Calculated properties

We ran DFT (r2SCAN) on Mg4Sc5Al (P4/mmm) and found that its electronic DOS in a window of about ±0.2 eV centered on the Fermi energy is 0.903 states/eV per atom.
We ran DFT-LDA on a substitutional Br impurity at the S site (site 3 of 7) in W3TaS7Te (P1, No. 1) (on 1 of 14 sublattice sites) and found that its electronic DOS in a window of about ±0.4 eV centered on the Fermi energy is 0.197 states/eV per atom.
We ran DFT (r2SCAN) on NbZr5C6 (C2/m, No. 12) and found that its electronic DOS in a window of about ±0.4 eV centered on the Fermi energy is 0.182 states/eV per atom.
We ran DFT-LDA on a neutral Sn interstitial in SnZrS4 (C2/m, No. 12) (36-atom supercell, elemental reference states) (remark: doubtful: it includes the strain energy of another functional's geometry) and found that its E_f is -0.17 eV.
When Cd4Y2Mg (C2/m, No. 12) is calculated with r²SCAN+D3(BJ)-ATM, the calculated E_gap is 0.00 eV.
We ran hybrid DFT (HSE06) on the (001) face of RuNb3 (Cmcm, No. 63) (4.5 Å thick film) (remark: doubtful: it includes the strain energy of another functional's geometry) and found that its surface energy is 2.58 J m⁻².
When Zn4ScLa3 (P4/mmm, No. 123) is calculated with hybrid DFT (HSE06), the electronic DOS in a window of about ±0.4 eV centered on the Fermi energy is 0.821 states/eV per atom.
We ran hybrid DFT (HSE06) on Ir11TaNb4 (Amm2, No. 38) (two dopants in close proximity) and found that its electronic DOS in a window of about ±0.4 eV centered on the Fermi energy is 0.353 states/eV per atom.
When the (100) face of Hf8C2N3 (C2/m, No. 12) (10.5 Å thick film) is calculated with DFT (PBEsol), the surface energy is 3.05 J m⁻².
We ran WC on AlMo2Nb2C3 (P63/mmc, No. 194) and found that its electronic DOS in a window of about ±0.4 eV centered on the Fermi energy is 0.473 states/eV per atom.
When the (11-20) face of MoTi3C4 (R-3m, No. 166) (7.6 Å thick film) is calculated with r²SCAN+rVV10, the electronic DOS in a window of about ±0.2 eV centered on the Fermi energy is 0.348 states/eV per atom.
We ran AM05 on the (101) face of GaPtZr4 (P4/mcc, No. 124) (8.4 Å thick film) (remark: doubtful: it includes the strain energy of another functional's geometry) and found that its surface energy is 1.94 J m⁻².